First-principles data

WC-type TaC (P-6m2) by MGGAC -> D(E) averaged from about 0.2 eV below to about 0.2 eV above E<sub>F</sub> 0.793 states/eV per atom, average band velocity magnitude at E<sub>F</sub> 3.721 10⁵ m/s
tetragonal LaMn<sub>2</sub>Ga<sub>2</sub> (I4/mmm) by DFT-LDA (remark: not the ground state) -> D(E) averaged from about 0.2 eV below to about 0.2 eV above E<sub>F</sub> 1.009 states/eV per atom, near-E<sub>F</sub> spin polarization -43.97 %, largest single-site spin moment (m<sub>max</sub>) 2.247 μB
trigonal Co<sub>2</sub>InGe<sub>2</sub> (P-3m1) by HSE06 hybrid DFT -> D(E) averaged from about 0.2 eV below to about 0.2 eV above E<sub>F</sub> 0.243 states/eV per atom
tetragonal CaNi<sub>2</sub>Si<sub>2</sub>N (I4/mmm) by MS2 -> D(E) averaged from about 0.2 eV below to about 0.2 eV above E<sub>F</sub> 0.310 states/eV per atom
tetragonal CaZr<sub>2</sub>Ir<sub>2</sub> (I4/mmm), -3% biaxial strain in the (001) plane by rev-vdW-DF2 -> D(E) averaged from about 0.2 eV below to about 0.2 eV above E<sub>F</sub> 0.644 states/eV per atom, strain energy per atom 20.66 meV atom⁻¹, direction-averaged in-plane stress σ<sub>ip</sub> (positive for tension) -5.203 GPa
HfZr3C4 (Pm-3m), on the lattice of HfNb3C4 by DFT (PBEsol) -> D(E) averaged from about 0.2 eV below to about 0.2 eV above E<sub>F</sub> 0.137 states/eV per atom
cubic Nb<sub>6</sub>GaBi (Pm-3) by PBEsol+SOC -> D(E) averaged from about 0.2 eV below to about 0.2 eV above E<sub>F</sub> 1.378 states/eV per atom
VSnS2Se2 (P-3m1) by r2SCAN+rVV10 -> D(E) averaged from about 0.2 eV below to about 0.2 eV above E<sub>F</sub> 0.279 states/eV per atom, near-E<sub>F</sub> spin polarization 84.89 %, largest single-site spin moment (m<sub>max</sub>) 1.373 μB
tetragonal ZrV<sub>2</sub>CuN (P4/mmm), on the lattice of ZrTi2CuN by DFT (PBEsol) -> D(E) averaged from about 0.2 eV below to about 0.2 eV above E<sub>F</sub> 0.819 states/eV per atom
monoclinic ordered Sn<sub>0.25</sub>Si<sub>0.25</sub>Ge<sub>0.5</sub> (Pm), +2% uniaxial strain along [010] by DFT (PBEsol) -> D(E) averaged from about 0.2 eV below to about 0.2 eV above E<sub>F</sub> 0.050 states/eV per atom, strain energy per atom 2.851 meV atom⁻¹, uniaxial stress (+ tensile, − compressive) 1.852 GPa
orthorhombic HfLuB<sub>4</sub> (Pmmm) by HSE06 hybrid DFT -> D(E) averaged from about 0.2 eV below to about 0.2 eV above E<sub>F</sub> 0.151 states/eV per atom
D022 VNi<sub>3</sub> (I4/mmm), -0.8% uniaxial strain along [001] by BLYP -> D(E) averaged from about 0.2 eV below to about 0.2 eV above E<sub>F</sub> 0.756 states/eV per atom, average band velocity magnitude at E<sub>F</sub> 2.533 10⁵ m/s, strain energy per atom 0.429 meV atom⁻¹, uniaxial stress (+ tensile, − compressive) -1.403 GPa
rhombohedral La<sub>2</sub>Ir<sub>3</sub>Ge (R-3m) by r2SCAN meta-GGA -> D(E) averaged from about 0.2 eV below to about 0.2 eV above E<sub>F</sub> 0.566 states/eV per atom
tetragonal ScTi<sub>4</sub>Cu (P4/mmm) by rVV10 -> D(E) averaged from about 0.2 eV below to about 0.2 eV above E<sub>F</sub> 1.085 states/eV per atom
tetragonal BaInGa<sub>3</sub> (I-4m2), +3% biaxial strain in the (001) plane by r2SCAN meta-GGA -> D(E) averaged from about 0.2 eV below to about 0.2 eV above E<sub>F</sub> 0.280 states/eV per atom, strain energy per atom 10.11 meV atom⁻¹, direction-averaged in-plane stress σ<sub>ip</sub> (positive for tension) 2.098 GPa
orthorhombic BaCdAu<sub>2</sub>Zn (F222) by WC -> D(E) averaged from about 0.2 eV below to about 0.2 eV above E<sub>F</sub> 0.427 states/eV per atom